First-principles data

gaseous Zr(OH), name: hydroxozirconium | B2GP-PLYP-D3(BJ)//ωB97X-D3(BJ) (remark: spin-contaminated) | electronic energy of the quartet relative to the doublet 0.36 eV
second transition state for Si–N bond breaking in aqueous silicon nitride etching by H2O with the aid of H3PO4 (cluster model SiF3-N(SiH3)2), 3 further explicit waters, etchant at 1 mol/L, associative path; at this point: 2 H transfers | B3LYP-D4/C-PCM | Si-N distance (bond to the leaving group) 1.737 Å | magnitude of the imaginary frequency 180 cm-1
amorphous mixed oxide of indium, gallium and zinc in the atomic proportions 2:2:1, Ga atom (bonded to 4 O at 1.84 to 1.88 Å), defect-free, melt-quenched sample 6 | HSE06 on r2SCAN geometries (remark: such values missed their lab check; a learned potential made the glass) | quadrupole coupling C_Q of ⁷¹Ga 16.1 MHz
Ar + La system (two neutral atoms in free space), μ < 0 if La is δ−, lowest-energy electronic solution found | scalar-relativistic r2SCAN | dipole moment (2 Å apart) -0.52 D | dipole moment (2.2 Å apart) -1.71 D | dipole moment (2.4 Å apart) -1.74 D | dipole moment (2.6 Å apart) -1.74 D | dipole moment (2.8 Å apart) -1.70 D | dipole moment (3 Å apart) -1.50 D
amorphous mixed oxide of indium, gallium and zinc in the atomic proportions 4:2:3, O atom (bonded to 2 In and 2 Ga; 2.98 Å from the defect) at an O vacancy holding one H (charge +1; as H on metal; the missing O was bonded to 3 In and 1 Zn; nearest metals In at 2.1 Å, In at 2.3 Å, Zn at 2.3 Å, In at 2.4 Å and Zn at 3.2 Å) | LAK on r2SCAN geometries (remark: such values missed their lab check; a learned potential made the glass) | quadrupole coupling C_Q of ¹⁷O 2.93 MHz
rhombohedral indium gallium zinc oxide (ZnInGaO4) [R3m, No. 160], antimony-on-zinc substitution | G0W0 from r2SCAN + r2SCAN relaxation energies (remark: an unsure finite-size correction; a charge may not be stable; the host's gap may be too narrow; not converged with the cell's size; not checked against measurements) | transition level above valence band (+3/+2) 2.65 eV
adsorbed SiCH3 on Al-terminated θ-CuAl2(001) | optB88-vdW//rev-vdW-DF2 (remark: the same calculation in rev-vdW-DF2 missed its lab check) | formation energy (against CH4(g), SiH4(g) and H2(g)) -0.11 eV
OH- and NH-terminated β-Si3N4(0001) (6.0 OH/nm², 6.0 NH/nm²), tricarbonyl(2,3-dimethylbutadiene)ruthenium adsorbed, 10 Pa gas pressure, 1.50 nm² cell | transition-state theory on optB88-vdW//r2SCAN+rVV10 (remark: not checked against measurements; the slab has a lower form) | log10 of the equilibrium fractional coverage by the intact molecule, ignoring reactions (250 °C) -7.6
zinc-blende InP [F-43m], O on P's site next to P on In's site, in its lowest form at each charge | HSE06 | change in formation energy at a hydrostatic volume change of -1.5% (charge +3, Fermi level at the valence band top) 21 meV | change in formation energy at a hydrostatic volume change of +1.5% (charge +3, Fermi level at the valence band top) -34 meV | change in formation energy at -2% biaxial strain in the (001) plane in the most favourable orientation (charge +3, Fermi level at the valence band top) 208 meV | change in formation energy at +2% biaxial strain in the (001) plane in the most favourable orientation (charge +3, Fermi level at the valence band top) 309 meV | change in formation energy at -1% strain under uniaxial stress along [110] in the most favourable orientation (charge +3, Fermi level at the valence band top) 135 meV | change in formation energy at +1% strain under uniaxial stress along [110] in the most favourable orientation (charge +3, Fermi level at the valence band top) 59 meV
periodic (110) heterostructure of alternating SrTiO3 and BaZrO3 perovskite layers, 3 and 1 cation planes in turn, stress-free, space group Pmc21, pseudocubic axes a ≤ b, single domain at 0 K and fixed strain | PBEsol (remark: the same calculation in r2SCAN+rVV10 missed its lab check; the cell is polar, so this may be a frozen ferroelectric's response; its symmetry isn't settled; omits the quantum motion that keeps real SrTiO3 non-polar) | permittivity between fields of ±1 MV/cm (normal to the layers) 96.4 | polarization induced by 1 MV/cm (normal to the layers) 8.45 μC/cm² | energy density stored at 1 MV/cm (normal to the layers) 4.12 J/cm³
clean RuAl(110) slab, C atom (in C4F3; bonded to 2 F and C) of reacted hexafluorobutadiene (split into 3 × F (on Al and Ru) and C4F3 (on Al and Ru)), coverage 1.00 × 10¹⁴ cm⁻² | r2SCAN on r2SCAN+rVV10 geometries (remark: other products may be lower) | Bader charge of C (ground state) 1.05 e | Bader charge of C (with the core hole, counting its charge) 0.18 e | adsorbate's gain of Bader electrons with the core hole (which overstates the charge transfer) 0.86
cyclo[C(C(CH2)(CH3))CHCHC(CH3)CHCH]_ad + O_ad → cyclo[C(C(CH)(CH3))CHCHC(CH3)CHCH]_ad + OH_ad on the (0001) surface of Ru | rev-vdW-DF2 (remark: this method missed its lab check) | activation barrier from the separately adsorbed reactants 1.58 eV
polar orthorhombic (Pca21) HfO2 with Ni on 9.38% of the cation sites and compensating vacancies on 4.69% of the O sites, stress-free, one quasi-random Hf29Ni3O61 cell, uniform polarization reversal through the tetragonal structure | LDA (remark: not checked against measurements; an electronic state is unsure) | energy of the reversed state relative to the start, with the dopants left in place 22.5 meV per formula unit
O vacancy with two H inside, in amorphous GaZnO (cation ratio Ga:Zn = 2:1) | HSE06 (remark: a learned potential made the glass; not checked against measurements; the RPA puts such levels lower in energy) | standard deviation over sites of the transition level (+2/0) 0.24 eV | standard deviation over sites of the transition level (+2/0, after any downhill hop at each charge) 0.32 eV
gaseous Cr(OH), name: hydroxochromium | ωB97M-V//ωB97X-D3(BJ) | ground-state spin multiplicity 6
rutile TiO2 [P42/mnm], Na on Ti's site, with the pure elements as reservoirs | HSE06 (remark: a hybrid suits this metal reservoir poorly; not checked against measurements) | formation energy with Fermi level in mid gap 7.24 eV | most stable charge with Fermi level in mid gap -3 e | formation energy with Fermi level at valence band top (charge +1) 9.25 eV | formation energy with Fermi level at valence band top (charge -3) 12.35 eV
a free-standing (101) film of 8 cation layers cut from polar orthorhombic (Pca21) ZrO2, polar axis c, with 1 × (O replaced by N on the positive face and O replaced by F on the negative face) per 37 Å² cell | PBEsol on r2SCAN+rVV10 geometries (remark: not checked against measurements) | surface energy (mean of both faces, relative to the crystal and free HF and NH3 and H2O at 0 K) 1.67 J/m² | energy relative to the bulk monoclinic (P21/c) phase and free HF and NH3 and H2O at 0 K 535.1 meV per cation | energy of the crystal that it was cut from relative to the bulk monoclinic (P21/c) phase 52.3 meV per cation | energy change from the bare film (per pair of charges put on the faces, taking up HF and NH3 and giving off H2O, negative if favorable) -0.531 eV | vacuum level at the polarization's positive face minus that at its negative face -0.92 eV
aqueous-phase Si–N bond cleavage by H2O, aided by F⁻, in the SiN_x model cluster Si(NH2)2(OH)-NHSiH3, associative attack at 1 molar etchant, with 3 more water molecules included explicitly | ωB97M-V/C-PCM//B3LYP-D4 (remark: this method missed its lab check) | Gibbs energy of the reactant complex relative to the separated reactants (25 °C) 20.4 kJ/mol | Gibbs energy of the first transition state relative to the separated reactants (Si-O forms, 25 °C) 80.3 kJ/mol | Gibbs energy of the first intermediate relative to the separated reactants (adduct, 25 °C) 64.9 kJ/mol | Gibbs energy of the second transition state relative to the separated reactants (2 H transfers, 25 °C) 64.8 kJ/mol | Gibbs energy of the second intermediate relative to the separated reactants (adduct, 25 °C) 10.0 kJ/mol | Gibbs energy of the third intermediate relative to the separated reactants (adduct, 25 °C) 62.3 kJ/mol
monoclinic hafnium oxide [P2_1/c, No. 14], palladium-on-hafnium substitution, N↑ − N↓ equivalent to 1 μB at q = +1 and 0 μB at q = 0 | r2SCAN (remark: one charge would lose its carrier to a band; the host also self-traps holes; from an extrapolated curve; such barriers missed their lab check, and real ones can be far lower) | classical capture barrier from the configuration-coordinate curves (hole capture at charge 0) 0.19 eV | Marcus capture barrier (hole capture at charge 0) 0.21 eV
Ni-terminated δ-Ni2Si(100) with C substituted for one Si atom 3.1 Å below the surface, b < a < c setting | r2SCAN+rVV10 on rescaled rev-vdW-DF2 geometries (remark: the same calculation in rev-vdW-DF2 missed its lab check on pure metals; the clean slab may be magnetic) | substitution energy (C taken from gaseous CH4 minus 2 H2, Si returned to solid Si) 4.57 eV
clean AlN(10-10) slab, surface Al atom (bonded to 3 N, and to F of the adsorbate; 0.1 Å above the adsorbate-free surface's top heavy atom; Al-N 1.84 to 1.92 Å, Al-adsorbate F 1.68 Å) beside reacted SF6 (split into F3S (on N) and 3 × F (on Al)), coverage 1.08 × 10¹⁴ cm⁻² | PBEsol ΔSCF on r2SCAN+rVV10 geometries (remark: its lab check passed, but had no case like this; its calibration, in a metal, may not carry over; other products may be lower) | core-level Al 2p3/2 binding energy (from the vacuum level of the adsorbate-free surface, calibrated to one measured line) 77.46 eV
an isolated pair of neutral Cl and Lu atoms, lowest electronic state found, spin-unrestricted | scalar-relativistic ωB97M-V (remark: unlike r2SCAN's) | net number of unpaired spins (1 Å apart) 2
gaseous GeCl(NH2)2, name: diamidochlorogermanium | B2GP-PLYP-D3(BJ)//ωB97X-D3(BJ) (remark: not checked against measurements) | vertical ionization energy 8.27 eV | adiabatic ionization energy 6.79 eV | vertical electron affinity 1.46 eV | adiabatic electron affinity 2.40 eV | anion vertical detachment energy 3.46 eV
the reaction SiHN(C(CH3)(NCH3))(CH3)* → SiN(C(CH3)(NCH3))(CH3)* + H* on Sc/Si-terminated ScSi(010) (axes c < a < b) | harmonic transition-state theory on optB88-vdW//rev-vdW-DF2 (remark: the same calculation in rev-vdW-DF2 missed its lab check on barriers; the program warned about an electronic state) | log10 of the forward rate constant in s⁻¹ (200 °C) 9.4 | log10 of the forward rate constant in s⁻¹ (300 °C) 10.1 | log10 of the forward rate constant in s⁻¹ (400 °C) 10.6 | log10 of the backward rate constant in s⁻¹ (300 °C, per site at unit coverages) 7.8
clean Mo(110), reaction C3H9Si* + H2 → C3H10Si + H* at a full inhibitor layer of chlorotrimethylsilane (bound by SiMe3Cl → SiC3H9* + Cl*; 2.0 per nm²), 10 Pa gas pressure, 1.54 nm² cell | transition-state theory on r2SCAN+rVV10 (remark: this method missed its lab check on layers' densities and losses; a barrierless path may exist; the products lie above the transition state; the saddle covers only an earlier part of the step) | Arrhenius activation energy of the reaction from the adsorbed state (250 °C) 0.17 eV | log10 of the prefactor of the reaction from the adsorbed state in s⁻¹ (250 °C) 11.3 | log10 of the rate constant of the reaction from the adsorbed state in s⁻¹ (250 °C) 9.7 | log10 of the reaction probability per collision (250 °C) -3.5
clean Cu(111), hexanethiol adsorbed, 0.88 nm² supercell | r2SCAN+rVV10 (remark: crowded by its periodic images) | molecular adsorption energy (negative if bound) -1.39 eV
gaseous GeH(OH)⁻, doublet, anion of: hydrido(hydroxo)germanium | ωB97X-D3(BJ) | Ge-H distance (center to ligand) 1.638 Å | Ge-O distance 1.897 Å | H-Ge-O angle 94 degrees
tetragonal (P42/nmc) Hf0.5Zr0.5O2 with Gd on 12.5% of the cation sites and Ta on 12.5% of the cation sites, stress-free, one quasi-random Hf12Zr12Gd4Ta4O64 cell | r2SCAN (remark: not checked against measurements) | shortest edge of the pseudocubic cell 5.120 Å | middle edge of the pseudocubic cell 5.130 Å | longest edge of the pseudocubic cell 5.223 Å
orthorhombic-phase Hf0.5Zr0.5O2 with TiN(111) top and bottom electrodes, model's 2 Zr atoms bonded to five O and three Ti in the orthorhombic Hf0.5Zr0.5O2 in a stack | PBEsol on r2SCAN geometries (remark: atoms' shifts narrowly missed their lab check; one small model of the interface; the stack's own moments are left out; the shift's zero is unsure by a few tenths of an eV) | mean initial-state Zr 3d binding-energy shift (relative to the mean line 3 to 5.5 Å from the metal in the orthorhombic Hf0.5Zr0.5O2) -0.56 eV | lowest initial-state Zr 3d binding-energy shift (relative to the mean line 3 to 5.5 Å from the metal in the orthorhombic Hf0.5Zr0.5O2) -0.59 eV | highest initial-state Zr 3d binding-energy shift (relative to the mean line 3 to 5.5 Å from the metal in the orthorhombic Hf0.5Zr0.5O2) -0.54 eV
SiC [P63mc], slip by 1/3[2-1-10] on (0001), in the shuffle set | HSE06 on r2SCAN geometries (remark: not checked against measurements) | unstable stacking fault energy (relaxed only along the normal) 4326 mJ/m²
Si2H6 on Cl-precovered Rh(111) (6.0 Cl/nm²), surface cell area 1.01 nm² | optB88-vdW//rev-vdW-DF2 (remark: the same calculation in rev-vdW-DF2 missed its lab check on clean surfaces; it may split as it lands) | adsorption energy (negative if bound) -0.44 eV
dissociative (e,2e) reaction of gas-phase BaS leading to S⁺ and atomic Ba | r2SCAN-D4//ωB97X-D3(BJ) (remark: not checked against measurements) | thermochemical threshold energy at 0 K 15.36 eV